Calculated properties

- MgTaRuCu (F-43m, cubic): vdW-DF3-opt2 N(E) within ~0.2 eV of E_F 0.673 states/eV per atom, ⟨v_F⟩ 3.848 10⁵ m/s
- V3Cr3Sb2 (R32, rhombohedral), at 10 GPa: GGA-PBEsol N(E) within ~0.2 eV of E_F 0.741 states/eV per atom
- AuIn2 (I4/mcm): r²SCAN N(E) within ~0.2 eV of E_F 0.366 states/eV per atom
- Ti8Ru (I4/mmm, tetragonal), at 12 GPa: SOGGA11 N(E) within ~0.2 eV of E_F 1.727 states/eV per atom